First-principles data

Sn3CuBa (I4mm), -1% isotropic strain within the (100) plane by DFT (LDA) → electronic density of states near the Fermi level (within about 0.2 eV) 0.291 states/eV per atom
Zn2Pt6N (P4/mmm) by DFT-PBEsol → electronic density of states near the Fermi level (within about 0.2 eV) 0.505 states/eV per atom, modulus of rigidity (Hill average) 38.71 GPa, isotropic Young's modulus in the Voigt–Reuss–Hill (VRH) scheme 109.8 GPa, elastic constant C11 310.3 GPa, elastic constant C12 191.5 GPa, elastic constant C13 189.4 GPa
AlCu2Mo3 (P4/mmm) by rSCAN → electronic density of states near the Fermi level (within about 0.2 eV) 0.558 states/eV per atom
VZr2Si2 (P4/mbm), fixed Nb2VSi2 cell by DFT-PBEsol → electronic density of states near the Fermi level (within about 0.2 eV) 0.500 states/eV per atom
EuMg2As2 (P-3m1), (0001) in-plane biaxial strain of -1.5%, no out-of-plane cell relaxation by DFT-r2SCAN → electronic density of states near the Fermi level (within about 0.2 eV) 0.746 states/eV per atom, spin polarization ratio near the Fermi energy 99.88 %, largest single-site spin moment (m_max) 6.901 Bohr magnetons, ΔE vs. the undeformed cell 5.041 meV atom⁻¹, average of the two in-plane principal stresses (tension taken as positive) -2.264 GPa
Rh5Ta3 (Cmmm) by DFT (LDA) → electronic density of states near the Fermi level (within about 0.2 eV) 0.810 states/eV per atom
CuTa2As4 (P-4m2) by DFT (LDA) → electronic density of states near the Fermi level (within about 0.2 eV) 0.408 states/eV per atom
Al4Ni2IrRh (Pmm2) by DFT-PBEsol → electronic density of states near the Fermi level (within about 0.2 eV) 0.405 states/eV per atom, modulus of rigidity (Hill average) 60.72 GPa, isotropic Young's modulus in the Voigt–Reuss–Hill (VRH) scheme 165.3 GPa, Poisson's ratio νH in the Hill approximation 0.361, aggregate compressional wave velocity VP 5.706 km/s, vt (polycrystal) 2.659 km/s